Simulation summary

Compound, Space group, Case, Functional, Result
CoBe2, #63, no spin, r²SCAN, cell volume per atom 8.3 Å³/atom
Hf2V2AlC2N, #194, -, r²SCAN, D_calc 8.96 g cm⁻³; E_hull (compound itself excluded from the hull) 71 meV atom⁻¹; atomisation energy per atom 6.71 eV/atom; density of states at the Fermi level 0.26 per eV per atom
NaCu2S2, R-3m, -, r²SCAN, formation energy per atom -0.60 eV/atom
KBi(SO4)2, P-3, -, "r²SCAN, of the electrons alone, at long wavelengths", refraction index 1.677; optical anisotropy Δn 0.030
Al2Zr3Te8Cl2, #164, -, r²SCAN+D4, cell volume per atom 31.9 Å³/atom
PdCuH, #198, -, r²SCAN, net spin moment 0.00 μ_B/atom
OsO2, #136, -, r²SCAN, "lowest plasma energy Ep over electric-field directions 3.20 eV; total solar absorptance of a smooth, flat surface 39 %; luminous transmittance in daylight (200 nm film) 0.0 %; ratio of the two largest principal plasma energies (smaller/larger) 1; reflectance at 555 nm 73 %; quasi-static Q_LSPR (−ε1/ε2) at 555 nm 2.24"
CsCl-type YZn, -, -, PBEsol, "mean linear thermal expansion coefficient at 300 K (full QHA, PBEsol) 12.3 ppm/°C; fraction of the positive thermal expansion canceled by negative-Grüneisen modes at 300 K (PBEsol) 2 %; magnitude of the PBEsol isochoric thermal pressure coefficient γV at 300 K 2.31 MPa/K"
LaCo4B4, #86, -, "a learned potential, at 300 K with vibrations, on a structure that the potential relaxed and DFT didn't", volume at 300 K from a machine-learned potential including vibrational effects 10.71 Å³/atom
CuIn3P2S2, #115, -, "r²SCAN, quasi-harmonic to first order", "r2SCAN-calculated average linear thermal expansivity at T = 300 K 7.1 ppm/°C; linear thermal expansivity α averaged from 300 K to 1000 K using the r2SCAN meta-GGA 7.8 ppm/°C; r2SCAN-calculated mean Grüneisen constant at 300 K 0.90; r2SCAN thermal pressure coefficient at 300 K 1.45 MPa/K; αa (300 K, r2SCAN) 7.9 ppm/°C; r2SCAN lattice thermal expansion coefficient (1/b)(db/dT) at 300 K 7.9 ppm/°C"
TlOCl, Pmmn, -, an optimally tuned hybrid with spin-orbit coupling, theoretical VBM–CBM gap 2.66 eV
Nd3TaO7, #20, temperature: 300, "Boltzmann equation in PET-OMat, on a structure that the potential relaxed and DFT didn't", "average lattice thermal conductivity at 300 K from the Boltzmann transport equation with a machine-learned potential 3.05 W m-1 K-1; κph at 300 K along the most thermally conductive direction, from the BTE using a machine learning potential (MLP) 4.34 W m-1 K-1; lowest principal lattice thermal conductivity (LTC) at 300 K from a phonon BTE calculation with a machine learning potential (MLP) 2.15 W m-1 K-1; highest-to-lowest directional ratio of lattice thermal conductivity κl at 300 K obtained by solving the BTE with a machine learning potential (MLP) 2.02; Tr(κL)/3 of the isotope-pure crystal at 300 K from the phonon Boltzmann equation with an ML interatomic potential 3.06 W m-1 K-1; mean ratio of phonon linewidth to phonon frequency at 300 K from the Boltzmann equation with MLIP force constants 3.1 %"